DFT results

[PET-OMAD-S+D3(BJ) (machine-learned potential)] NbAs (I41md), (110) surface, 4.9 Å film: E_surf = 2.5 J/m^2
[DFT (PBEsol)] TaTiCN(112̄0) (R3m), slab thickness = 6.1 Å: workfunction = 3.9 eV
[r2SCAN+D3(BJ)] ZnCd₂MgSe₄ (I4̄): static k value = 9
[DFT (PBE)] AgP₂(001) (P2₁/c), slab thickness = 14.2 Å: ionisation energy = 5.2 eV